Computed values

Task: estimate the r²SCAN result for A15 Ta3Au (+0.5% [001] uniaxial strain).
Answer: frequency of the lowest Γ-point optical mode (negative values denote imaginary frequencies) 74.13 1/cm

Task: estimate the optB88-vdW result for CdI2-type silicon disulfide (space group P-3m1) (uniaxially strained by +2.25% along [11-20], zero transverse strain).
Answer: frequency of the lowest Γ-point optical mode (negative values denote imaginary frequencies) 227.4 1/cm